Within PBEsol, CeCoGeH (P4/nmm) (-2.4% (110) biaxial strain) (remark: doubtful: the average over energy may be far from the value at the Fermi level itself, and can even change the other way) is found to have a density of states within about 0.2 eV of the Fermi level of 1.173 states/eV per atom.
Within SCAN, B2SeSn4Te (P-6m2) (cell parameters taken from Sn4C2TeSe) is found to have a density of states within about 0.2 eV of the Fermi level of 0.328 states/eV per atom.
CIn2La6 (Fm-3m) (under 3 GPa) was studied in optPBE-vdW, where its density of states within about 0.2 eV of the Fermi level equals 1.023 states/eV per atom.
Within TASK, HgSTeY (R-3m) is found to have a density of states within about 0.2 eV of the Fermi level of 0.623 states/eV per atom.
Within optB88-vdW, Ba2Ag2TiSe4S (Cm) is found to have a density of states within about 0.2 eV of the Fermi level of 0.124 states/eV per atom.
Z-phase CrNNb (+1% uniaxial strain parallel to [110]) was studied in HSE06, where its density of states within about 0.2 eV of the Fermi level equals 0.276 states/eV per atom.
Within r2SCAN, InN2PbTi4 (P-6m2) (-1.2% (0001) biaxial strain) is found to have a density of states within about 0.2 eV of the Fermi level of 0.695 states/eV per atom, an energy relative to the unstrained cell of 4.198 meV/atom and a mean in-plane stress, positive in tension of -2.961 GPa.
Within r2SCAN, FeO6Pb2Zr (Fm-3m) (cell parameters taken from TiFePb2O6) is found to have a density of states within about 0.2 eV of the Fermi level of 0.363 states/eV per atom, a spin polarisation near the Fermi level of -100 % and a largest spin moment on one atom of 1.658 μB.